First-principles data

A fluorine-on-oxygen substitution in monoclinic HfZrO$_4$ (hafnium zirconate) (Pc) (polar orthorhombic phase, Hf and Zr in alternate (001) planes, charge 0, spin 1/2, on the O site with 1 Hf and 2 Zr at a mean 2.11 Å, about C1 symmetry, nucleus: Zr with 7 O at 2.07 to 2.22 Å, 3.33 Å from the atom with the most spin) was studied in DD-PBE0 on HSE06 geometries (remark: hardly checked against measurements for such a metal; much of the isotropic part may be the PAW potential's error; the isotropic part is numerically unsure by about 3 MHz; the orbital term is left out, and may be large; the isotropic part lacks core polarization), where its ⁹¹Zr isotropic hyperfine coupling constant equals 16.1 MHz.
N on O's site next to a vacancy of O in monoclinic ZrO2 (P21/c) (charge 0, spin 1/2, on the O site with 4 Zr at a mean 2.21 Å and the O site with 3 Zr at a mean 2.09 Å, about C1 symmetry, nucleus: Zr with 6 O at 2.08 to 2.28 Å and 1 N at 2.21 Å, 6.23 Å from the atom with the most spin) was studied in PBEsol on HSE06 geometries (remark: hardly checked against measurements for such a metal; much of the isotropic part may be the PAW potential's error; the isotropic part is numerically unsure by about 3 MHz; the orbital term is left out, and may be large; the isotropic part lacks core polarization), where its ⁹¹Zr isotropic hyperfine coupling constant equals -10.6 MHz.